## (1 1 0) AuBr$_4$Cs$_5$ surface (I4/mmm, tetragonal), thickness t = 14.4 Å
AM05 results
remark: doubtful: it includes the strain energy of another functional's geometry
surface energy: 0.09 J/m²

## InTeS (Cmcm), (100) surface, 7.8 Å film
HSE06 results
computed energy gap: 0.00 eV

## HfSTe$_5$Zr$_2$ (Cm, monoclinic), 2D sheet, 2L
rev-vdW-DF2 results
electron work function: 5.10 eV

## (1 0 0) LaNRh$_2$Si$_2$ surface (I4/mmm, tetragonal), thickness t = 4.0 Å
r2SCAN results
surface energy: 1.71 J/m²

## Br$_2$Cl$_2$Mn (P$\bar{1}$, triclinic)
LDA results
maximum local spin moment: 2.700 μB

## HfSSe$_9$Sn$_4$, 2D sheet
r2SCAN+rVV10 results
remark: doubtful
CBM depth below vacuum: 5.55 eV

## GeSi$_3$Sn$_6$ (P1, triclinic), neutral antisite Si on the Sn sublattice (Si$_\text{Sn}$) (site 4 of 6), supercell size: 30 atoms, reference: pure elements
MACE-MPA-0 (machine-learned potential) results
defect formation enthalpy ΔH$_f$: 0.13 eV

## Al$_2$AuBaGe (I4mm, tetragonal), substitutional As impurity at the Ge site (As$_\text{Ge}$), 1 of 5 replaced
r2SCAN results
a: 4.469 Å
unit-cell parameter c: 11.27 Å
average nearest-neighbor distance at the 5-coordinate dopant site: 2.810 Å
per-atom volume change ΔV/V$_0$: 0.269 %

## Mn$_3$Ti$_2$V$_6$Zr (Immm, orthorhombic)
r2SCAN results
DOS within ~0.4 eV of E$_F$: 0.984 states/eV per atom
Hill-averaged shear modulus G$_H$: 45.78 GPa
Young's modulus (Voigt–Reuss–Hill average): 126.7 GPa
excess enthalpy over a mechanical mixture of Immm TiV$_2$Mn and Immm ZrV$_2$Mn: 3.770 meV per atom
Poisson's ratio ν$_H$ in the Hill approximation: 0.383
longitudinal sound speed in the polycrystalline material: 6.032 km s⁻¹

## AlCo$_2$Si$_2$ (P$\bar{3}$m1, trigonal), substitutional Pt impurity at the Al site (Pt$_\text{Al}$), 1 of 6 replaced
BLYP results
DOS within ~0.4 eV of E$_F$: 0.447 states/eV per atom

## Se$_3$Y$_4$Zn (I4/mmm, tetragonal), substitutional Cl impurity at the Se site (Cl$_\text{Se}$) (site 1 of 2), 1 of 12 replaced
LDA results
remark: doubtful: it includes the strain energy of another functional's geometry
energy of substitution: 0.41 eV

## Ba$_3$Cu$_2$Pt$_7$ (R$\bar{3}$m, rhombohedral), neutral vacant Ba site (Va$_\text{Ba}$) (20-fold site), supercell size: 36 atoms, reference: pure elements
vdW-DF2 results
remark: doubtful: it includes the strain energy of another functional's geometry
defect formation enthalpy ΔH$_f$: 2.20 eV

## Ni3Ti-type Pt$_3$Ti, substitutional Mg impurity at the Ti site (Mg$_\text{Ti}$) (site 2 of 2), 1 of 12 replaced
r2SCAN results
energy of substitution: 0.38 eV

## In7AlP8 (Fmm2), neutral In vacancy (site 2 of 3), 32-atom cell, from the pure elements
r2SCAN+D4 results
remark: doubtful
defect formation enthalpy ΔH$_f$: 4.84 eV

## Ge$_3$SeSn$_2$Te$_4$ (Cm, monoclinic), neutral antisite Te on the Ge sublattice (Te$_\text{Ge}$) (site 2 of 3), supercell size: 30 atoms, reference: pure elements
rev-vdW-DF2 results
remark: doubtful: it includes the strain energy of another functional's geometry
defect formation enthalpy ΔH$_f$: 1.36 eV

## AgPt$_3$Sn$_4$Sr$_2$ (P$\bar{4}$m2, tetragonal), substitutional Pd impurity at the Pt site (Pd$_\text{Pt}$) (4-fold site), 1 of 12 replaced
WC results
DOS within ~0.4 eV of E$_F$: 0.463 states/eV per atom